Computed values

Compound; Space group; System; Theory; Result
hexagonal TiRuSi; P-62m; using the TiCoSi cell parameters; DFT-LDA; density of states within about 0.2 eV of the Fermi level 0.540 states/eV per atom
tetragonal ZrTaV2Ge2; P4mm; -; HSE; density of states within about 0.2 eV of the Fermi level 0.280 states/eV per atom
cubic VNi2Ga; Fm-3m; -; r²SCAN; "density of states within about 0.2 eV of the Fermi level 0.769 states/eV per atom; mean Fermi velocity 2.694 10⁵ m/s"
cubic ZrNbAl4; F-43m; -; r²SCAN; density of states within about 0.2 eV of the Fermi level 0.360 states/eV per atom
orthorhombic TiTaCo2Si2; Amm2; -2.4% equibiaxial strain in (010); GGA-PBEsol; "density of states within about 0.2 eV of the Fermi level 0.798 states/eV per atom; energy relative to the unstrained cell 5.251 meV/atom; mean in-plane stress, positive in tension -2.632 GPa"
tetragonal Mo4Al3; I4/mmm; -; DFT-LDA; density of states within about 0.2 eV of the Fermi level 0.636 states/eV per atom
tetragonal Sc2CuAl; P4/mmm; -; LAK; "density of states within about 0.2 eV of the Fermi level 0.564 states/eV per atom; mean Fermi velocity 4.030 10⁵ m/s"
orthorhombic CoNi3Cu2Sn2; Fmmm; -; r²SCAN+SOC; density of states within about 0.2 eV of the Fermi level 0.422 states/eV per atom
cubic Ta3Cr; Pm-3n; -; DFT-LDA; "density of states within about 0.2 eV of the Fermi level 1.261 states/eV per atom; spin polarisation near the Fermi level -11.14 %; largest spin moment on one atom 0.613 μB"
AgCu4In; F-43m; -; HSE; density of states within about 0.2 eV of the Fermi level 0.324 states/eV per atom
tetragonal NbPt6Ga; P4/mmm; -; WC; density of states within about 0.2 eV of the Fermi level 0.338 states/eV per atom
orthorhombic LaWO4; Cmmm; using the ScWO4 cell parameters; PBEsol+U; density of states within about 0.2 eV of the Fermi level 0.273 states/eV per atom
TiSi2-type titanium digermanide; -; -; GGA-PBEsol; density of states within about 0.2 eV of the Fermi level 0.360 states/eV per atom
monoclinic ordered Zr0.5Ti0.5Si; P2_1/m; -; r²SCAN; "density of states within about 0.2 eV of the Fermi level 0.279 states/eV per atom; energy relative to the Pmn21 structure 17.23 meV/atom"
Cd2Zr2Zn; I4/mmm; on the lattice of Mg2Zr2Zn; GGA-PBEsol; "density of states within about 0.2 eV of the Fermi level 0.730 states/eV per atom; Drude plasma energy (mean over directions) 4.384 eV; Drude plasma energy (in the basal plane) 5.032 eV; Drude plasma energy (along c) 2.647 eV; resistivity times mean free path, ρλ (mean over directions) 13.98 10⁻¹⁶ Ω m²; resistivity times mean free path, ρλ (in the basal plane) 10.37 10⁻¹⁶ Ω m²"
monoclinic CaP2; P2_1/m; using the CaAs2 cell parameters; MS0; density of states within about 0.2 eV of the Fermi level 0.231 states/eV per atom